Formula  Symmetry  Case  Theory  Remark  Result
YNiGa2  Cmcm  -  DFT-r2SCAN  -  calculated bandgap energy 0.00 eV
BaOs₂Si₂  I4/mmm  -  DFT-r2SCAN  -  bulk modulus K 74 GPa
RbK2Rh9In3Sn8  P-6m2  -  r2SCAN+rVV10  -  average surface energy γ_avg of the Wulff particle 0.34 J m-2; fraction of the Wulff shape covered by the predominant {hkl} family 77 %; elongation of the crystal's equilibrium form 1
Zn2GaTaN4  Pbca  C on N's site  r2SCAN, against HSE06's band edges  -  donor ionization energy 3.37 eV; dopant acceptor ionisation energy from the valence-band edge 0.94 eV; deepest defect transition level, from the nearer of the VBM and CBM 0.94 eV
LiLuMgN2  P3m1  -  DFT-r2SCAN  -  volume per atom 11.4 Å^3/atom
Ca₅Al₆V₄O₂₄ (110)  I4₁22  -  DFT-r2SCAN  may be polar  surface formation energy 1.60 J m-2
Sc₃PdAl₂  Fd3̄m  -  DFT-r2SCAN  -  calculated bandgap energy 0.00 eV
Sc3O  P63/mcm  -  DFT-r2SCAN  -  average surface energy γ_avg of the Wulff particle 1.36 J m-2; fraction of the Wulff shape covered by the predominant {hkl} family 53 %; Wulff shape flatness 1; elongation of the crystal's equilibrium form 1.1; sphericity of the equilibrium crystal shape 0.96; ΔEf (5 nm particle) -1.382 eV per atom
Ti₄Ta₂Sn₃C₄ (0001)  P6₃/mmc  -  RPBE  -  RPBE-calculated adsorption energy E_ads for CO 0.00 eV
TmZrGa₄ (116)  I4̄m2  -  DFT-r2SCAN  perhaps lowered by a distortion  surface formation energy 1.19 J m-2
CaTe2O7  Imma  -  DFT-r2SCAN  -  modulus of rigidity 80 GPa; Young modulus 192 GPa
Ti₆Ge₅ (011)  Ibam  -  DFT-r2SCAN  -  surface formation energy 1.71 J m-2
Mg₃TeSe₂  Cc  -  DFT-r2SCAN  -  r2SCAN electronic dielectric constant 4.54
Rh5IrAs3  I-4m2  -  DFT-r2SCAN  -  volume per atom 15.4 Å^3/atom
CrAsO4  Pnma  -  DFT-r2SCAN  -  modulus of rigidity 65 GPa; Young modulus 163 GPa
TaWPt₂ (221)  P4/mmm  -  DFT-r2SCAN  -  work function 4.87 eV